First-principles data

bare cobalt(0001), reaction Ru(EtCp)2 → Ru(EtCp)* + EtCp* (Ru(EtCp)2 = bis(ethylcyclopentadienyl)ruthenium) at a full inhibitor layer of bis(dimethylamino)dimethylsilane (bound by SiMe2(NMe2)2 → SiC6H17N2* + ½ H2; 0.7 per nm²), lateral cell area 1.47 nm², under 10 Pa of gas | transition-state theory on r2SCAN+rVV10 (remark: not checked against measurements; from a constrained structure, not a true saddle; the inhibitors move aside, over an unknown barrier; with estimated vibrations) | lg(r_net / s⁻¹) per site, competing pathways excluded, T = 150 °C: 4.2 | lg(r_net / s⁻¹) per site, competing pathways excluded, T = 250 °C: 4.0 | lg(r_net / s⁻¹) per site, competing pathways excluded, T = 350 °C: 3.5
aqueous conversion of [Cd(H3SiO4)(H2O)5]⁺ (octahedral, singlet, ligand bound by 1 O, protonated at O ×3) to [Cd(H3SiO4)(H2O)6]⁺ (pentagonal bipyramidal, singlet, ligand bound by 1 O, protonated at O ×3), balanced by liquid water; ligand, in any protonation state: silicate | LC-ωPBE-D3(BJ)/SMD//B3LYP-D4 with no outer waters (remark: not checked against measurements) | standard free energy change ΔG° at 25 °C: 21.7 kJ mol⁻¹
reaction of adsorbed Al(CH3)3I with adsorbed MoO2I to form adsorbed Al(CH3)2I and MoO2(CH3)I on Mo(321) | rev-vdW-DF2 (remark: this method missed its lab check; only an estimate, as no saddle converged; further bonds break past the saddle) | transition-state energy relative to the separately adsorbed reactants: 1.14 eV
amorphous SiO2 with 4.1 OH per nm², reaction O-H* + HfCp(NMe2)3 → O-Hf(C5H5)(NMe2)2* + HNMe2 (HfCp(NMe2)3 = (cyclopentadienyl)tris(dimethylamido)hafnium) at a full inhibitor layer of trimethoxy(phenyl)silane (bound by SiPh(OMe)3 + H* → SiC8H11O2* + CH4O; 2.1 per nm²), 1.45 nm² cell | HSE06-D3(BJ)//r2SCAN+rVV10 (remark: not checked against measurements; one patch of a glass that a learned potential made; the slab has a lower form) | ΔE, separated reactants → adsorbed products: 0.30 eV | overall energy change of reaction from isolated reactants to isolated products: -0.06 eV
amorphous Al2O3 with 7.2 OH per nm², reaction O-H* + SiHCl3 → O-SiCl3* + H2, 1.11 nm² cell | r2SCAN+rVV10 (remark: one patch of a glass that a learned potential made; other bonds change too; the slab has a lower form) | H-H separation at the saddle point (bond formed in the reaction): 0.92 Å | dTS(Si–O) of the bond formed in the reaction: 1.65 Å | O–H separation at the saddle point for the bond that breaks: 1.32 Å | Si–H separation at the saddle point for the bond that breaks: 1.73 Å | lower bound for the imaginary normal-mode frequency of the first-order saddle point: 515 cm⁻¹
cubic BP, interstitial Mg atom (Mg_{i}), defects of charge +2, ignoring scattering from mobile carriers | PBEsol (partly with r2SCAN force constants) + T-matrix and Boltzmann transport (remark: the same calculation in r2SCAN missed its lab check on dopants that give free carriers; from a small supercell, whose images affect the defect strongly) | κ_lat(300 K) at a defect concentration of 1×10¹⁷ cm⁻³: 495 W/(m K) | lattice component of the thermal conductivity at 300 K with 1 × 10¹⁸ defects per cm³: 486 W/(m K) | lattice thermal conductivity (LTC) with 1 × 10^19 defects/cm^3 at T = 300 K: 424 W/(m K) | κL at 300 K with 1 × 10²⁰ defects/cm³: 242 W/(m K) | lattice thermal conductivity κL (300 K, 1e21 defects/cm³): 95.7 W/(m K)
gas-phase reaction LiMe → Li + Me | PBE0-D3(BJ) (remark: not checked against measurements) | bond strength as the dissociation enthalpy at T = 298 K: 183.8 kJ mol⁻¹ | ΔS_rxn at 298 K and 1 bar: 107 J/(mol K)
HBr on a GaN(0001) slab with NH2 on three out of four top Ga atoms and NH3 on the others, coverage 0.95 per nm², reacted: split into Br (unbound) and H (on N), 1 Br-H bond opened | r2SCAN+rVV10 (remark: the slab has an unscreened polarization field) | change in nonlocal dispersion energy on adsorption: -0.14 eV
carbon-doped oxide (SiCOH) with two CH3 for every three Si (amorphous Si27C18O45H54 model), one H2O molecule, most favorable site in one cell, center to nearest glass atom 2.75 Å before insertion, shortest contact after insertion 2.10 Å for H–O | r2SCAN+rVV10 (remark: not checked against measurements; the glass is a bond-switching model) | solution energy (relative to the free gas, negative if bound): -0.58 eV | zero-point energy (ZPE) contribution to the energy of solution: 0.06 eV
gaseous Al(OEt), name: ethoxoaluminium | B2GP-PLYP-D3(BJ)//ωB97X-D3(BJ) (remark: not checked against measurements) | VIE: 8.66 eV | IP_ad: 8.52 eV
free pair of neutral neon and mercury atoms, lowest-energy state found, separate α and β spatial orbitals | scalar-relativistic r2SCAN | twice the total spin projection (2S_z) at 0.25 Å: 2 | twice the total spin projection (2S_z) at 0.3 Å: 2 | twice the total spin projection (2S_z) at 0.35 Å: 2 | twice the total spin projection (2S_z) at 0.4 Å: 2 | twice the total spin projection (2S_z) at 0.45 Å: 2 | twice the total spin projection (2S_z) at 0.5 Å: 2
tetragonal Ba2Nb5O9 in #123, relaxed using the r2SCAN functional | HSE06 | product of bulk resistivity and electron mean free path for current along a, with constant mean free path: 22.6 ×10⁻¹⁶ Ω m² | product of bulk resistivity and electron mean free path for current along c, with constant mean free path: 292 ×10⁻¹⁶ Ω m² | resistivity × mean free path (constant MFP, based on direction-averaged conductivity): 32.6 ×10⁻¹⁶ Ω m²
one Al atom on unsupported perfect graphene, relaxed adsorbed position, 72 atoms per periodic cell of the sheet | r2SCAN+rVV10 | work function of the atom-bearing side: 3.46 eV
amorphous InGaZnO4 (cooled at 270 K/ps), O atom (bonded to 1 In, 1 Ga and 2 Zn; 3.82 Å from the defect) at an O vacancy (charge 0; the missing O was bonded to 2 In and 1 Zn; nearest metals Zn at 1.7 Å, In at 1.9 Å, In at 2.4 Å, Zn at 2.9 Å and Zn at 3.1 Å) | r2SCAN (remark: such values missed their lab check; a learned potential made the glass) | oxygen-17 quadrupolar coupling C_Q: 3.22 MHz | asymmetry parameter η of the electric field gradient tensor: 0.86
Ca-Hf co-doped wurtzite AlN with 16.7% Ca and 16.7% Hf on the cation sites, (0001) layer biaxially strained by -1%, one quasi-random Al32Ca8Hf8N48 structure, one polar domain | PBEsol (remark: not checked against measurements) | stress-form piezoelectric constant (e33): 1.61 C/m² | stress-form piezoelectric constant (e31): -0.79 C/m² | stress-form piezoelectric constant (e15): -0.41 C/m² | thin-film piezoelectric stress constant e31,f (clamped): -1.63 C/m²
gas-phase reaction Hf(MeCp)2(CH3)2 + SiH3OH → Hf(OSiH3)(MeCp)2(CH3) + CH4, second reactant: a molecular model of a lone silanol, in its smallest model; surface modeled: silica | transition-state theory with Eckart tunneling on ωB97M-V//ωB97X-D3(BJ) (remark: not checked against measurements) | log₁₀[k∞(100 °C)/(cm³ molec⁻¹ s⁻¹)]: -18.0 | log₁₀[k∞(200 °C)/(cm³ molec⁻¹ s⁻¹)]: -17.6 | log₁₀[k∞(300 °C)/(cm³ molec⁻¹ s⁻¹)]: -17.4 | log₁₀[k∞(400 °C)/(cm³ molec⁻¹ s⁻¹)]: -17.2
Rh-substituting Ta at the [001] symmetric tilt Σ5 (310) grain boundary in CsCl-type RhAl, one impurity atom per 0.84 nm² | PBEsol (remark: not checked against measurements) | Rice-Wang ΔW_sep per solute, most favorable free-surface site on either side of the fracture (< 0 embrittling): 0.50 eV
ion-pair production in the gas phase (e + TaH2Cl3 → TaHCl3⁺ + H⁻ + e) | CCSD(T)//ωB97X-D3(BJ) (remark: not checked against measurements) | minimum energy thermochemically required for the reaction at 0 K: 9.19 eV
hydroxylated MgO(111), with 13.1 bridging OH per nm², band of the O-H stretch of weakly hydrogen-bonded OH bonded to three Mg and Mo (2 modes per cell) at the reacting site after the step O-H* + MoO2Cl2 → O-MoO2Cl* + HCl, simulation cell of 0.9 nm² | r2SCAN+rVV10 (remark: such values missed their lab check in r2SCAN+rVV10; the product may have lower forms) | intensity-weighted centroid of the harmonic frequencies: 3751 cm⁻¹ | harmonic frequency with H replaced by D: 2731 cm⁻¹
bare TiN(100), trimethoxy(phenyl)silane adsorbed, 1.16 nm² cell | optB88-vdW//r2SCAN+rVV10 (remark: not checked against measurements; crowded by its periodic images) | energy change on adsorption of the intact molecule (negative if bound): -2.27 eV
tetragonal CaNi2Ge2 in #139, relaxed using the r2SCAN functional | HSE06 + Boltzmann transport with a constant mean free path (remark: not checked against measurements) | three-axis-averaged transverse orbital Δρ/ρ(0) at Bℓ = 100 T nm (ℓ the mean free path): 1.2 % | three-axis-averaged transverse orbital Δρ/ρ(0) at Bℓ = 1000 T nm (ℓ the mean free path): 33 % | longitudinal orbital MR (three-axis average, field × mean free path = 100 T nm): 0.69 % | longitudinal orbital MR (three-axis average, field × mean free path = 1000 T nm): 16 %
non-crystalline Ta2O5 with 4.7 surface OH groups per square nanometer, reaction [C6H5N]H* + Ru(EtCp)2 → [C6H5N]Ru(EtCp)* + EtCpH (Ru(EtCp)2 = bis(ethylcyclopentadienyl)ruthenium) at a full inhibitor layer of aniline (bound by aniline + OH* → C6H6N* + H2O; 3.9 per nm²), less one molecule per cell,, lateral cell area 1.27 nm², under 10 Pa of gas | transition-state theory on ωB97M-V//r2SCAN+rVV10 (remark: not checked against measurements; crowded by its periodic images; one patch of a glass that a learned potential made; the slab has a lower form; with estimated vibrations) | lg(r_net / s⁻¹) per site, competing pathways excluded, T = 150 °C: -28.7 | lg(r_net / s⁻¹) per site, competing pathways excluded, T = 250 °C: -23.7 | lg(r_net / s⁻¹) per site, competing pathways excluded, T = 350 °C: -20.3
Si dangling bond with two C back-bonds and one N back-bond near the nitridated SiO2/4H-SiC(11-20) interface, 0.6 Å into the 4H-SiC from interface 1, total charge 0, reaction: Si• + HF → Si-F + H | r2SCAN (remark: one path at one site in one model; the products have a lower arrangement; not checked against measurements) | final-state energy, EFS, with the bare neutral dangling bond and HF in the gas phase as the energy zero: -0.46 eV
cubic ZnTe in #216, (111) lamella of four hexagonal-stacked layers, upper and lower faces combined | LDA on r2SCAN geometries | electron potential-energy step across the fault, towards the cation face: -0.057 eV
gas-phase dissociative electron attachment e⁻ + BH3(py) → BH2(py)⁻ + H, py: pyridine | r2SCAN-D4//ωB97X-D3(BJ) (remark: not checked against measurements) | minimum energy thermochemically required for the reaction at 0 K: 2.46 eV
interstitial Re in amorphous Ta2N, largest-void insertion with ionic relaxation, mean of the per-site values | r2SCAN (remark: not checked against measurements; a learned potential made the glass) | solution energy relative to bulk Re: 0.59 eV
amorphous oxide with a metal composition of In:Ga:Zn = 4:1:1, O atom (bonded to 3 In and 1 Zn; 3.36 Å from the defect) at interstitial H (charge +1; as a hydroxyl; nearest metals In at 2.7 Å, In at 2.7 Å, In at 2.8 Å, In at 3.0 Å and In at 3.1 Å) | r2SCAN (remark: such values missed their lab check; a learned potential made the glass; the structure isn't a minimum in HSE06; includes a lasting rearrangement of the glass) | oxygen-17 quadrupolar coupling C_Q: -1.20 MHz | asymmetry parameter η of the electric field gradient tensor: 0.72
Si (001) (2×1 phase, H-capped elsewhere), band of the antisymmetric deformation of SiH3 bonded to Si (mixed with the antisymmetric deformation of SiH3 bonded to Ge; 2 modes per cell) at the reacting site after the step Si2H6(g) → SiH3* + SiH3* (at the two atoms of one dimer (bare Si and bare Ge)), simulation cell of 2.4 nm² | PBEsol (remark: the product may have lower forms) | intensity-weighted centroid of the harmonic frequencies: 882 cm⁻¹
[WO2(C9H6NO)(OH)(H2O)](aq), distorted octahedral, singlet, ligand bound by 1 phenolic O and 1 ring N; ligand, in any protonation state: 8-hydroxyquinolinate | ωB97M-V/SMD//B3LYP-D4 with no outer waters | net atomic charge of tungsten from intrinsic atomic orbitals: 2.03 e | intrinsic atomic orbital charge on the 8-hydroxyquinolinate ligand: -0.31 e | IAO charge on the hydroxide ligand: -0.40 e | mean intrinsic atomic orbital (IAO) charge per oxo group: -0.72 e | net IAO charge on the coordinated water molecule: 0.14 e | q_IAO(most positive H): 0.438 e
dissociative electron ionisation of isolated SiF2(OH) (products: SiF2, OH⁺, 2 e⁻) | PBE0-D3(BJ)//ωB97X-D3(BJ) (remark: not checked against measurements) | minimum energy thermochemically required for the reaction at 0 K: 16.41 eV
dissociation of adsorbed CH4 into adsorbed CH3 and adsorbed H on the Ru/Si-terminated (110) surface of CsCl-type RuSi | harmonic transition-state theory on r2SCAN+rVV10//rev-vdW-DF2 (remark: the same calculation in rev-vdW-DF2 missed its lab check on barriers) | base-10 logarithm of the forward reaction rate constant in s⁻¹ at 200 °C: 0.9 | base-10 logarithm of the forward reaction rate constant in s⁻¹ at 300 °C: 2.6 | base-10 logarithm of the forward reaction rate constant in s⁻¹ at 400 °C: 3.8 | log10 of the site-normalized backward rate constant in s⁻¹ at unit coverages, 300 °C: 8.4 | log10 of the reaction probability per incident gas molecule at 300 °C: -8.7
C54 TiSi2 in Fddd, Ag on Ti's site next to a vacancy of Ti, in the lowest form on its migration path | PBEsol (remark: a rival form or path lies close; not checked against measurements) | trace of the relaxation volume tensor: -0.2 Å^3